Calculated properties

Ca3CrN3 (space group Cmcm, no. 63), (001) facet, top layer Ca3CrN3, then Ca3CrN3, from the bulk band edges by DFT-r2SCAN → electron affinity 2.67 eV
ZnWO4 (space group P21/c, no. 14), (001) facet, top layer O, then O and ZnW, from the bulk band edges by DFT-HSE06 → electron affinity 6.19 eV
ScIn(BO3)2 (space group R-3, no. 148), (10-14) facet, top layer a half layer of O, then a half layer of O and ScInB2O2, from the bulk band edges by DFT-HSE06 → electron affinity 2.43 eV
BiInS3 (space group Pnma), (001) surface, ending in S over Bi, from the bulk band edges by DFT-HSE06 → electron affinity 4.28 eV
Ruddlesden–Popper Ba3Sn2O7, (100) facet, top layer Ba3Sn2O7, then Ba3Sn2O7, from the bulk band edges by DFT-r2SCAN → electron affinity 2.19 eV
ilmenite-type NiMnO3 (space group R-3, no. 148), (0001) facet, top layer Ni, then 3 O, from the bulk band edges by r2SCAN+U → electron affinity 3.51 eV
Bi6SeO12 (space group R-3, no. 148), (10-11) facet, top layer O, then Se, from the bulk band edges by DFT-r2SCAN → electron affinity 3.88 eV
R-Nb2O5 (space group C2/m), (311) surface, ending in half a plane of O over half a plane of Nb, half a plane of O and O, from the bulk band edges by DFT-HSE06 → electron affinity 5.80 eV; vs experiment: Nb2O5 (phase not stated): electron affinity 4.25 eV (from conduction band minimum versus vacuum)
Cd5TeS4 (space group I-4m2, no. 119), (001) facet, top layer a half layer of Cd, then Te, from the bulk band edges by r2SCAN+rVV10 → electron affinity 4.29 eV
CdZn4O5 (space group I-4m2, no. 119), (1110) facet, top layer CdZn4O5, then CdZn4O5, from the bulk band edges by DFT-HSE06 → electron affinity 4.84 eV
CaV2O4 (space group P21/c), (001) surface, ending in Ca over O, from the bulk band edges by r2SCAN+U → electron affinity 1.57 eV
CaY2ZrO6 (space group R3, no. 146), (11-20) facet, top layer O, then 2 O, from the bulk band edges by DFT-HSE06 → electron affinity 0.96 eV
LiGaBr4 (space group P21/c, no. 14), (001) facet, top layer Br, then Br and Li, from the bulk band edges by r2SCAN+rVV10 → electron affinity 3.42 eV
Ba8In8O19 (space group Cm, no. 8), (010) facet, top layer Ba, then In2O4, from the bulk band edges by DFT-r2SCAN → electron affinity 1.62 eV
CrOF (space group Pmmn, no. 59), (001) facet, top layer F, then Cr, from the bulk band edges by r2SCAN+U+rVV10 → electron affinity 4.97 eV
BaNi2(PO4)2 (space group R-3, no. 148), (01-12) facet, top layer O, then Ni, from the bulk band edges by DFT-HSE06 → electron affinity 1.99 eV